compound  symmetry  case  functional  remark  result  expt.
Ru8Si  I4/mmm  -  MACE-MPA-0 (machine-learned potential)  -  lowest optical-branch frequency at the BZ center (negative for an imaginary mode) 104.0 cm-1  -
SnIn2Se2Te2  I-4m2  -  PET-OMat-S (machine-learned potential)  -  lowest optical-branch frequency at the BZ center (negative for an imaginary mode) -94.98 cm-1  -
Hf2RhHg3  P4mm  -  PET-MAD-S 1.6 (machine-learned potential)  -  lowest optical-branch frequency at the BZ center (negative for an imaginary mode) 45.73 cm-1  -
ScZrFeGe2  C2/m  -  MACE-MPA-0 (machine-learned potential)  -  lowest optical-branch frequency at the BZ center (negative for an imaginary mode) 87.21 cm-1  -
PbCd2S3  P3m1  -  MACE-MPA-0 (machine-learned potential)  -  lowest optical-branch frequency at the BZ center (negative for an imaginary mode) 10.09 cm-1  -
Hf2FePdP2  P-4m2  -  PET-OMat-S (machine-learned potential)  -  lowest optical-branch frequency at the BZ center (negative for an imaginary mode) 98.21 cm-1  -
Lu2SbO2  I4/mmm  -  SevenNet-0 (machine-learned potential)  -  lowest optical-branch frequency at the BZ center (negative for an imaginary mode) 41.44 cm-1  -
LiBi4Sb3O14  C2/c  -  r2SCAN+D3(BJ)  -  lowest optical-branch frequency at the BZ center (negative for an imaginary mode) 48.83 cm-1; ε∞ (isotropic average) 4.995; long-wavelength index of refraction (isotropic average) 2.235  -
Al7N5As2  R3m  -  MACE-MPA-0 (machine-learned potential)  -  lowest optical-branch frequency at the BZ center (negative for an imaginary mode) 34.29 cm-1  -
In2B2Al3Sb7  R3m  -  PET-OMat-S+D3(BJ) (machine-learned potential)  -  lowest optical-branch frequency at the BZ center (negative for an imaginary mode) 22.48 cm-1  -
Co4Zn3Sn  I4/mmm  -  SevenNet-0 (machine-learned potential)  -  lowest optical-branch frequency at the BZ center (negative for an imaginary mode) 70.80 cm-1  -
CaLiP  P63/mmc  -  PET-OMat-S (machine-learned potential)  -  lowest optical-branch frequency at the BZ center (negative for an imaginary mode) 97.31 cm-1  -
PbHg3S4  P-43m  -  DFT (PBEsol)  -  lowest optical-branch frequency at the BZ center (negative for an imaginary mode) 15.57 cm-1; ε∞ (isotropic average) 8.838; long-wavelength index of refraction (isotropic average) 2.973; ne − no 0.000  -
Ag3Cu3Sn2  Pmmm  -  r2SCAN meta-GGA  -  lowest optical-branch frequency at the BZ center (negative for an imaginary mode) 56.07 cm-1  -
Sc4As3S  Cmmm  -  DFT (PBEsol)  -  lowest optical-branch frequency at the BZ center (negative for an imaginary mode) 112.9 cm-1  -
H-type lanthanum pyrosilicate  -  -0.75% [010] uniaxial strain  DFT (PBEsol)  -  lowest optical-branch frequency at the BZ center (negative for an imaginary mode) 48.99 cm-1; ε∞ (isotropic average) 3.771; long-wavelength index of refraction (isotropic average) 1.942  unstrained La2Si2O7 (phase not stated): refractive index 1.762 (at 589 nm, greatest principal value)
BaAuGe3  I4mm  -  MACE-MPA-0 (machine-learned potential)  -  lowest optical-branch frequency at the BZ center (negative for an imaginary mode) 68.25 cm-1  -
Ni5TlAs  P4/mmm  -  PET-OMat-S (machine-learned potential)  -  lowest optical-branch frequency at the BZ center (negative for an imaginary mode) 83.68 cm-1  -
MoNi8  I4/mmm  -  EAM (force field)  -  lowest optical-branch frequency at the BZ center (negative for an imaginary mode) 157.0 cm-1  -
Pt2NiAuAl6  P3m1  -  MACE-MPA-0 (machine-learned potential)  -  lowest optical-branch frequency at the BZ center (negative for an imaginary mode) 60.99 cm-1  -
CrMo3C2N2  P3m1  -  MACE-MPA-0 (machine-learned potential)  -  lowest optical-branch frequency at the BZ center (negative for an imaginary mode) 94.27 cm-1  -
Hf2MnCo3  R-3m  -  r2SCAN meta-GGA  doubtful  lowest optical-branch frequency at the BZ center (negative for an imaginary mode) 120.7 cm-1  -
Sr3ZnBi2O9  P-3m1  -  SevenNet-0 (machine-learned potential)  -  lowest optical-branch frequency at the BZ center (negative for an imaginary mode) -162.0 cm-1  -
KSbCl4  C2/m  -  rev-vdW-DF2  -  lowest optical-branch frequency at the BZ center (negative for an imaginary mode) -85.09 cm-1  -
montroydite (mercury monoxide)  Pnma  -1.5% [100] uniaxial strain  rev-vdW-DF2  -  lowest optical-branch frequency at the BZ center (negative for an imaginary mode) 34.44 cm-1  -
ZrAu2Al  P63/mmc  -  MACE-MPA-0 (machine-learned potential)  -  lowest optical-branch frequency at the BZ center (negative for an imaginary mode) 51.06 cm-1  -
C8H10FNO  P-1  -  rVV10  -  lowest optical-branch frequency at the BZ center (negative for an imaginary mode) 72.16 cm-1  -
Ta2NbN3  P-6  -  PET-OMat-S (machine-learned potential)  -  lowest optical-branch frequency at the BZ center (negative for an imaginary mode) 153.9 cm-1  -
TaPtS3Se  P3m1  -  rVV10  -  lowest optical-branch frequency at the BZ center (negative for an imaginary mode) 26.69 cm-1  -
Zr2NiSbP  P63/mmc  -  MACE-MPA-0 (machine-learned potential)  -  lowest optical-branch frequency at the BZ center (negative for an imaginary mode) 70.34 cm-1  -
UPTe  P4/nmm  -  SevenNet-l3i5 (machine-learned potential)  doubtful: it relaxed to a cell whose proportions differ from the given one's by over 8%  lowest optical-branch frequency at the BZ center (negative for an imaginary mode) -57.56 cm-1  -
MgPd5Cu2  I4/mmm  -  PET-MAD-S 1.6 (machine-learned potential)  -  lowest optical-branch frequency at the BZ center (negative for an imaginary mode) 104.2 cm-1  -